Q: What does DD-PBE0 on HSE06 geometries give for O-site S next to Hf-site Ti (SO–TiHf) in baddeleyite-type hafnium dioxide (charge -2, spin 1, on the O site with 3 Hf at a mean 2.08 Å, about C1 symmetry, nucleus: Hf with 6 O at 2.02 to 2.29 Å and 1 S at 2.51 Å, 3.46 Å from the atom with the most spin) (remark: hardly checked against measurements for such a metal; the isotropic part lacks core polarization)?
A: The isotropic ¹⁷⁷Hf hyperfine coupling a is 9.66 MHz and the axial ¹⁷⁷Hf hyperfine coupling b (A∥ = a + 2b) is 0.26 MHz.